We ran LAK on r2SCAN geometries on a Zn atom (neighbours O at 1.84, 1.87 and 2.16 Å; nearest metal Zn at 2.81 Å; 2.08 Å from the defect) at an O vacancy (charge +1; the missing O was bonded to 1 In and 3 Zn; nearest metals Zn at 1.5 Å, Zn at 2.1 Å, In at 2.5 Å, Zn at 3.5 Å and Ga at 3.6 Å) in In-Ga-Zn oxide (amorphous, 2:1:2 metal atomic ratio) (remark: not checked against measurements; a learned potential made the glass; it may ionize in a larger cell; the isotropic part lacks core polarization; this form is never the stable one in HSE06) and found that its isotropic ⁶⁷Zn hyperfine coupling is 56.6 MHz, its principal ⁶⁷Zn hyperfine value (smallest in size) is 47.1 MHz, its principal ⁶⁷Zn hyperfine value (middle in size) is 53.1 MHz and its principal ⁶⁷Zn hyperfine value (largest in size) is 69.7 MHz.
We ran r2SCAN ΔSCF on HSE06 geometries on an Al atom (bonded to 4 O at 1.73 to 1.81 Å; 3.1 Å from the defect's centre; 0.9 Å into the amorphous InGaZn4O7 from the interface) at an O vacancy with added 2 H (charge +4; 1.6 Å into the amorphous Al2O3 from the interface) in a stack of all-amorphous Al2O3-on-InGaZn4O7 stack (remark: atoms' shifts narrowly missed their lab check; one small model of the interface; includes a wider rearrangement of the stack; atoms move off their sites; the passivant doesn't stay bonded at the defect; the frozen core made Al's shifts 12% off in test molecules) and found that its core-level Al 2p binding-energy shift (relative to the same atom without the defect) is 0.97 eV.
When Rh(cyclo[CCHCHCHCH])(cod) adsorbed on Rh(111) (cod: 1,5-cyclooctadiene) is calculated with rev-vdW-DF2, the net Bader charge on the adsorbate is 0.02 e, the work function change on adsorption (one adsorbate per 1.57 nm²) is -1.25 eV and the highest harmonic wavenumber of the adsorbate is 3095 cm-1.
We ran HSE06 on r2SCAN geometries on GaAs (F-43m) with Zn replacing 3.12% of the Ga atoms (6.9×10²⁰ cm⁻³) (neutral dopants in a periodic supercell, undoped r2SCAN lattice parameters, without SOC) (remark: not checked against measurements) and found that its Fermi level below the valence band edge is 0.226 eV and its Fermi level below the conduction band edge is 1.496 eV.
When polar orthorhombic (Pca21) HfO2 with Sc on 12.5% of the cation sites and compensating vacancies on 3.12% of the O sites ((001)-oriented film at -2% biaxial strain, single Hf28Sc4O62 special quasirandom structure) is calculated with GGA-PBEsol (remark: not checked against measurements), the mean static permittivity (at fixed strain) is 21.4, the static permittivity normal to the film (at fixed strain) is 24.0, the mean optical permittivity is 5.09, the static permittivity along the long axis a (at fixed strain) is 18.9, the static permittivity along b (at fixed strain) is 21.3 and the static permittivity along the polar axis c (at fixed strain) is 24.0.
When C on Se's site in Ge4Se3S (P-1) (an ordered alloy, on the 2i site with 3 Ge neighbours at a mean 2.57 Å, with the pure elements as reservoirs) is calculated with r2SCAN+rVV10 with HSE06 band edges (remark: not checked against measurements), the formation energy with Fermi level in mid gap is 3.14 eV and the most stable charge with Fermi level in mid gap is -2 e.
When an In atom (neighbours O at 2.06, 2.07, 2.07 and 2.07 Å; nearest metal Zn at 3.12 Å; 2.58 Å from the defect) at an O vacancy (charge +1; the missing O was bonded to 2 In and 1 Ga; nearest metals In at 2.1 Å, Ga at 2.5 Å, In at 2.6 Å, Zn at 3.1 Å and In at 4.0 Å) in amorphous In-Ga-Zn oxide (In:Ga:Zn = 1:1:2) is calculated with r²SCAN (remark: not checked against measurements; a learned potential made the glass; this method's Ga and In couplings were 30 to 70% too small in two measured radicals; the isotropic part lacks core polarization; this form is never the stable one in HSE06), the isotropic ¹¹⁵In hyperfine coupling is 159 MHz, the principal ¹¹⁵In hyperfine value (smallest in size) is 143 MHz, the principal ¹¹⁵In hyperfine value (middle in size) is 145 MHz and the principal ¹¹⁵In hyperfine value (largest in size) is 188 MHz.
When the cleavage of the Ge–Ge bond in the Ge cluster model GeH(OH)2-GeH3 by aqueous HF2⁻ (3 extra explicit H2O, [etchant] = 1 M, associative pathway) is calculated with ωB97M-V/SMD//B3LYP-D4 (remark: this method missed its lab check; ωB97M-V's barriers for Ge and SiGe are far above those from measured etch rates), the gas-phase electronic part of the Gibbs energy barrier at 25 °C is -54.5 kJ/mol, the continuum solvation part of the Gibbs energy barrier at 25 °C is 112.8 kJ/mol, the zero-point part of the Gibbs energy barrier at 25 °C is 6.8 kJ/mol, the thermal enthalpy part of the Gibbs energy barrier at 25 °C is -2.3 kJ/mol and the entropic (-TΔS) part of the Gibbs energy barrier at 25 °C is 57.8 kJ/mol.